Crystal & System & Method & Remark & Result \\
\hline
the transition state of the gas-phase silylation Al(CH3)2Cl + SiHCl3 → Al(SiCl3)(CH3)2 + HCl & singlet path & ωB97X-D3(BJ) & - & r(Al–Cl) for the bond being broken 2.43 Å; MBO(Al–Cl) for the breaking bond 0.51; r(H–Si) for the bond being broken 2.06 Å; MBO(H–Si) for the breaking bond 0.23; forming Al–Si bond length 2.55 Å; Al–Si Mayer bond order (forming bond) 0.53 \\
polar orthorhombic (Pca21) Hf0.5Zr0.5O2 with Y on 6.25% of the cation sites and compensating vacancies on 1.56% of the O sites & (001) film at -1% biaxial strain, one quasi-random Hf15Zr15Y2O63 cell, uniform polarization reversal with oxygen crossing the cation planes, through Pbcm & DFT (LDA) & the same calculation in r2SCAN+rVV10 missed its lab check; real films switch at far lower fields & E$_c$ (intrinsic, max. path slope, forward) 19.2 MV/cm; intrinsic coercive field for backward switching, from the steepest slope of the energy path 18.4 MV/cm \\
wurtzite AlN co-doped with Ca (8.33% of cation sites) and Hf (8.33% of cation sites) & (0001) film, +2% epitaxial strain, one Al$_{40}$Ca$_4$Hf$_4$N$_{48}$ SQS supercell, single-domain state & DFT (LDA) & not checked against measurements & elastic constant C$_{11}$ 302 GPa; elastic constant C$_{12}$ 125 GPa; elastic constant C$_{13}$ 119 GPa; elastic constant C$_{33}$ 225 GPa; elastic constant C$_{44}$ 107 GPa \\
amorphous In-Ga-Zn-O (In:Ga:Zn = 2:1:1) & O atom (bonded to 1 In, 1 Ga and 1 Zn; 3.11 Å from the defect) at interstitial H (charge -1; as H on metal; nearest metals In at 1.8 Å, In at 2.3 Å, Zn at 2.4 Å, Zn at 3.0 Å and Zn at 3.1 Å) & DFT (r2SCAN) & such values missed their lab check; a learned potential made the glass; usually not the lowest form at this charge & nuclear quadrupole coupling constant C_Q of ¹⁷O 4.73 MHz; quadrupole asymmetry parameter η 0.38 \\
the reaction Rh(C2H4)2(Cp)* → Rh(C2H4)(Cp)* + C2H4* on Rh(111) precovered with 1.3 (Cp) per nm² & 1.57 nm² cell & harmonic transition-state theory on rev-vdW-DF2 & this method missed its lab check on clean surfaces' barriers; may be too fast, as any rise to the separated fragments isn't counted & log10(k$_1$/s⁻¹), forward step, T = 200 °C 4.1; log10(k$_1$/s⁻¹), forward step, T = 300 °C 6.0; log10(k$_1$/s⁻¹), forward step, T = 400 °C 7.3 \\
gaseous Mo(EtCp) & name: (ethylcyclopentadienyl)molybdenum & ωB97X-D3(BJ) & - & minimum Mo–C distance between central atom and ligand 2.324 Å; maximum Mo–C distance (central atom to ligand) 2.565 Å \\
gas-phase ion-pair formation e⁻ + AsH2(NEt2) → AsH2⁻ + NEt2⁺ (rearranged) + e⁻ & - & ωB97M-V//ωB97X-D3(BJ) & not checked against measurements & 0 K thermochemical threshold energy 6.08 eV \\
amorphous InGaZnO4 & O atom (bonded to 2 In, 1 Ga and 1 Zn; to 1 In and 2 Ga without the defect; 2.39 Å from the defect) at an O vacancy holding one H (charge -1; as H on metal; the missing O was bonded to 1 In and 2 Ga; nearest metals Ga at 1.5 Å, Zn at 1.6 Å, Zn at 2.3 Å, Ga at 2.5 Å and Ga at 3.0 Å) & DFT (r2SCAN) & not checked against measurements; a learned potential made the glass; metals trap two of the electrons, and in HSE06 such forms are almost never as stable as charge +1; without the cell's charged background, about 0.2 eV higher per unit of positive charge; with the core hole its sign may differ & O 1s XPS binding energy shift (initial-state approximation) referenced to the mean of all O sites in the defect-free film -0.17 eV; O 1s binding energy shift in the initial-state approximation, relative to the same atom without the defect -0.09 eV \\